- ZrN (100) surface, bare before adsorption, with 9.5 × 10¹⁴ Br atoms/cm² adsorbed, 0.84 nm² cell: r²SCAN+rVV10 (remark: from a provisional projection) mean ICOHP of the intact back bonds to N before the modification (surface Zr bonded to 1 Br of the added atoms) -3.69 eV, mean ICOHP of the intact back bonds to N after the modification (surface Zr bonded to 1 Br of the added atoms) -3.34 eV